Calculated properties

Calculations on the gas-phase dissociative electron attachment e⁻ + SnCl3(NMe2) → SnCl3⁻ + NMe2 with CCSD(T)//ωB97X-D3(BJ) (remark: not checked against measurements) yield a thermochemical threshold at 0 K of -1.48 eV.
Calculations on a Co atom (in a molecule with no bond to the surface; bonded to 7 C) of intact adsorbed CoCp(CO)2 on hydroxyl-terminated α-Al$_2$O$_3$(0001) at a bridging OH coverage of 15.3 nm⁻² (0.73 nm⁻² coverage) with r²SCAN+rVV10 yield a d$_{min}$(Co–C) of 1.71 angstrom, a maximum bond distance r$_{max}$(Co–C) of 2.10 angstrom and a height along the surface normal, measured from the adsorbate-free slab's topmost heavy atom of 3.3 angstrom.
With r²SCAN-D4//ωB97X-D3(BJ), we obtain for the gas-phase dissociative electron attachment e⁻ + YH(OiPr)2 → YH(OiPr) + OiPr⁻ (remark: not checked against measurements) a thermochemical threshold at 0 K of 3.09 eV.
Calculations on the reaction SiH3Cl(g) → SiH3* + Cl* (dissociative adsorption; SiH3 goes to the Ge atom and Cl to the Sn atom) at the two atoms of one dimer (bare Ge and bare Sn) on H-terminated Ge(001)-(2×1) except at the reaction site (surface cell area 2.56 nm²) with HSE06-D3(BJ)//r²SCAN+rVV10 with a ωB97M-V cluster correction (remark: r2SCAN+rVV10 missed its lab check on barriers; a lower path may exist) yield an E$_a$ (relative to the adsorbed state) of 0.86 eV, a transition state energy with respect to the isolated reactants of 0.22 eV, an activation energy for the back reaction of 1.78 eV and an overall energy barrier (largest rise from any state to a later one) of 0.86 eV.
With r²SCAN, we obtain for an O atom (bonded to 3 Ga and 1 Zn; to 2 Ga and 1 Zn without the defect; 3.58 Å from the defect) at interstitial H (charge -1; as a hydroxyl; nearest metals Ga at 2.5 Å, Zn at 2.5 Å, Ga at 2.6 Å, Ga at 2.7 Å and Ga at 2.9 Å) in amorphous Ga-Zn-O with Ga:Zn = 5:1 (remark: not checked against measurements; a learned potential made the glass; metals trap two of the electrons; without the cell's charged background, about 0.2 eV higher per unit of positive charge; with the core hole its sign may differ) an initial-state oxygen 1s core-electron binding energy minus its mean value in the film without defects of -0.15 eV and an initial-state ΔBE(O 1s) vs. the same atom without the defect of -0.15 eV.
Calculations on an O atom (bonded to 2 In and 1 Ga; to 3 In and 1 Ga without the defect; 2.64 Å from the defect) at an O vacancy (charge 0; the missing O was bonded to 3 In and 1 Ga; nearest metals In at 1.7 Å, In at 2.3 Å, Ga at 2.5 Å, Ga at 2.8 Å and In at 2.8 Å) in amorphous In-Ga-Zn-O (In:Ga:Zn = 2:3:1) with r²SCAN (remark: such values missed their lab check; a learned potential made the glass) yield a ¹⁷O C_Q of 4.00 MHz and a η$_Q$ of 0.17.
Calculations on a defect pair of a substitutional germanium impurity at the indium site and a substitutional magnesium impurity at the indium site in bixbyite indium oxide (Ia-3) (charge +1, spin 1/2, on the In site with 6 O at a mean 2.18 Å and the In site with 6 O at a mean 2.19 Å, about C1 symmetry, nucleus: Ge with 6 O at 1.91 to 1.98 Å, part of the defect, 5.12 Å from the atom with the most spin) with HSE06 (remark: a lower, rearranged state exists; the isotropic part lacks core polarization) yield a ⁷³Ge A-tensor principal component with the smallest absolute value of 0.17 MHz, an intermediate-magnitude principal value of the ⁷³Ge hyperfine tensor of 0.23 MHz and a principal ⁷³Ge HFCC of greatest magnitude of 0.25 MHz.
With optB88-vdW on rev-vdW-DF2 geometries, we obtain for an ordered monolayer of the phosphonic acid C11H23O3P (R-PO(OH)2 → RPO3H* + H*, R = undec-10-enyl, H* on a surface anion) on pristine GaN(10-10) (packing density 4.06 molecules/nm², 2 per supercell) (remark: this kind of calculation missed its lab check; such changes were mostly too negative; protons moved, so the layer isn't quite the equation's product) a work function change upon coating (vacuum level shift, no band bending) of 0.76 eV.
Calculations on Ga on Si's site near the interface of SiO2 on the polar faces of Al0.25Ga0.75N (5.8 Å into the amorphous SiO2 from interface 2, the N face, (000-1), of Al0.25Ga0.75N against SiO2, at a site bonded to 4 O) with HSE06 (remark: one site in one model; a metastable level; includes a wider rearrangement of the stack; involves a charge at which the stack's own anions bond to each other; this method missed its lab check) yield a (+1/0) charge transition level above the VBM of Al$_{0.25}$Ga$_{0.75}$N of 0.91 eV, a conduction band minimum of Al$_{0.25}$Ga$_{0.75}$N minus the (+1/0) charge transition level of 2.81 eV, a (+1/0) charge transition level above the VBM of amorphous SiO$_2$ of 1.74 eV and an E$_c$ − E(+1/0), amorphous SiO$_2$ of 5.73 eV.
With r²SCAN+rVV10 on r²SCAN geometries, we obtain for an interstitial W atom in organosilicate glass (SiCOH) with CH3:Si = 1:1 (0 charge state, average over supercells) (remark: not checked against measurements; the glass is a bond-switching model; a saddle is unconfirmed; a lower path may be missing; an electronic state is unsure) a barrier for 10 Å migration out of its deepest site of 4.46 eV.
With rev-vdW-DF2, we obtain for a SnSe$_2$/CuBiP$_2$Se$_6$ heterostructure (monolayer on polar monolayer) (SnSe$_2$ on the polar layer's Cu-free face, √3×√3 on 1×1 cells twisted by 30°, polar layer strained to fit with its dipole pointing away from the interface) (remark: not checked against measurements) an electrostatic potential step ΔV (upper minus lower vacuum) of -0.470 V.
Calculations on the reaction SiH2Cl2* → SiH2Cl* + Cl* on Si-terminated IrSi(011) (axes b < a < c) precovered with 4.4 PF3 per nm² (1.57 nm² cell) with r²SCAN+rVV10//rev-vdW-DF2 (remark: the same calculation in rev-vdW-DF2 missed its lab check on clean surfaces' barriers; the clean surface's value is doubtful; it binds differently on the clean surface) yield a change in transition-state energy from the clean surface, with both energies relative to the gas of 0.79 eV.
With HSE06, we obtain for a substitutional mercury impurity at the titanium site in rutile (titanium dioxide) (spin-polarized, total moment 1 μB at charge state -1 and 0 μB at charge state -2) (remark: one charge is never the lowest (negative U); depends on the cell's size; such values missed their lab check) a reorganisation energy λ for q = -1, starting at the q = -2 equilibrium geometry of 0.84 eV, a Huang–Rhys factor S for relaxation in charge state -1 from the geometry of charge state -2 of 25, a ħΩ (charge -1, -1/-2 configuration coordinate) of 27 meV, a reorganisation energy λ for q = -2, starting at the q = -1 equilibrium geometry of 0.93 eV, a Huang–Rhys factor S for relaxation in charge state -2 from the geometry of charge state -1 of 28 and a ħΩ (charge -2, -1/-2 configuration coordinate) of 27 meV.
With r²SCAN, we obtain for an O atom (bonded to 3 In and 1 Zn at 2.09 to 2.46 Å) in amorphous In-Zn-O with In:Zn = 2:1 (melt-quench model no. 7, without defects) (remark: such values missed their lab check; a learned potential made the glass) a ¹⁷O C_Q of 2.34 MHz and a η$_Q$ of 0.66.
Calculations on a defect pair of a substitutional aluminum impurity at the yttrium site and a vacant oxygen site in cubic yttrium oxide (Ia-3) (charge -2, on the Y site with 6 O at 2.25 to 2.33 Å, atom: O with 1 Al at 1.83 Å and 3 Y at 2.28 to 2.39 Å, 1.8 Å from the defect) with PBEsol ΔSCF on r²SCAN geometries (remark: such values missed their lab check) yield a change in oxygen 1s binding energy from its perfect-crystal value of -0.30 eV.
Calculations on WF$_6$ on clean Ge(111)-(2×2) with adatoms and rest atoms (0.60 intact molecules per nm²) with r²SCAN+rVV10 yield a surface distortion energy of 0.26 eV, an adsorbate distortion energy of 1.26 eV, an interaction energy of the deformed adsorbate and surface of -2.16 eV and a non-local van der Waals contribution to the adsorption energy of -0.33 eV.
Calculations on NbCl$_5$* + Si* → NbCl$_4$* + SiCl* on Si-terminated NbSi$_2$(10-12) with a Si precoverage of 13.7 per nm² (1.53 nm² surface supercell) with harmonic transition-state theory on r²SCAN+rVV10//rev-vdW-DF2 (remark: the same calculation in rev-vdW-DF2 missed its lab check on clean surfaces' barriers; a ligand has nearly left the adsorbed molecule; the surface itself rearranges; the layer has a lower arrangement that the search missed; may be too fast, as any rise to the separated fragments isn't counted) yield a 200 °C forward rate constant per site at unit coverages, log10(k/s⁻¹) of 2.6, a 300 °C forward rate constant per site at unit coverages, log10(k/s⁻¹) of 4.4 and a 400 °C forward rate constant per site at unit coverages, log10(k/s⁻¹) of 5.7.
With r²SCAN, we obtain for an O atom (bonded to 1 In and 2 Ga; 2.68 Å from the defect) at an O vacancy (charge 0; the missing O was bonded to 1 In and 2 Ga; nearest metals Ga at 1.5 Å, In at 2.1 Å, Ga at 2.1 Å, In at 3.0 Å and In at 3.5 Å) in amorphous In-Ga-O with In:Ga = 2:1 (remark: not checked against measurements; a learned potential made the glass; with the core hole its sign may differ) an initial-state oxygen 1s core-electron binding energy minus its mean value in the film without defects of -0.56 eV and an initial-state ΔBE(O 1s) vs. the same atom without the defect of 0.16 eV.
With HSE06, we obtain for Be on Al's site next to Sc on Al's site in wurtzite AlN (P63mc) (charge +1, spin 1, about C1 symmetry, nucleus: Al with 4 N at 1.86 to 1.89 Å, 1.89 Å from the atom with the most spin) an aluminum-27 nuclear quadrupole coupling eQV_zz/h of 3.51 MHz, a quadrupolar asymmetry parameter η$_Q$ of 0.21, a N↑ − N↓ in the atom's Voronoi cell of -0.001 electrons, a s-orbital spin population in the atom's PAW sphere of -0.003 electrons, a local p-channel spin population (PAW-sphere projection) of -0.005 electrons and a d-orbital spin population in the atom's PAW sphere of 0.004 electrons.
Calculations on a defect pair of a substitutional nitrogen impurity at the oxygen site and a vacant oxygen site in zircon (ZrSiO$_4$) (charge +2, spin 1/2, about Cs symmetry, nucleus: Si with 3 O at 1.63 Å and 1 N at 1.77 Å, 1.77 Å from the atom with the most spin) with DD-PBE0 on HSE06 geometries yield a N↑ − N↓ in the atom's Voronoi cell of 0.013 electrons.
Calculations on an N atom (bonded to 2 C and W, and to Ta of the surface; one of 2 alike) of intact adsorbed W(NtBu)2(NMe2)2 on clean, distorted cubic TaN(100) surface (0.65 nm⁻² coverage) with r²SCAN on r²SCAN+rVV10 geometries (remark: the thin slab distorts; the surface is metastable, as it has a lower form; at best metastable, as a reacted form is lower; a bond of the surface opens) yield a ground-state partial charge on N from Bader analysis of -1.26 e, a QTAIM charge of N in the presence of the core hole, including the hole's charge of -1.20 e and a Bader electron gain ΔN of the adsorbate in response to core ionization (overestimates the transferred charge) of 0.59.
Calculations on the band of the bend of OH bonded to Hf and Si (the higher in wavenumber of 2 such; one mode per cell) at the reacting site before the step Hf-O-H* + SiMe3(NMe2) → Hf-O-SiMe3* + HNMe2 (earlier: HfCl4 binds at O-H and loses Cl as HCl, then H2O replaces the grafted group's Cl with OH, releasing HCl (three times)) on (101) surface of α-cristobalite SiO$_2$ with 4.9 Q³ silanols/nm² (1.6 nm² supercell) with rev-vdW-DF2 (remark: not checked against measurements) yield an I$_{IR}$ per cell (E ⊥ surface) of 0.1 km/mol.
With PBE0-D3(BJ)//ωB97X-D3(BJ), we obtain for gaseous Ge(NH2)(dmamp) (name: amido(1-dimethylamino-2-methyl-2-propoxo)germanium) (remark: not checked against measurements; the ion is at best metastable; a dipole-bound anion wouldn't show in this basis) an adiabatic EA with rearrangement of the anion of -0.28 eV.
With PBEsol ΔSCF on r²SCAN+rVV10 geometries, we obtain for a surface Ru atom (bonded to 9 Ru, and to N of the adsorbate; 0.1 Å above the adsorbate-free surface's top heavy atom) beside intact adsorbed HNEtMe on clean Ru(0001) (0.99 nm⁻² coverage) (remark: its lab check passed, but had no case like this) a binding energy of the Ru 3d5/2 photoemission line (zero at the Fermi level, calibrated using one measured line) of 279.85 eV and an E$_B$(Ru 3d5/2) − E$_B$(substrate Ru 3d5/2) of -0.14 eV.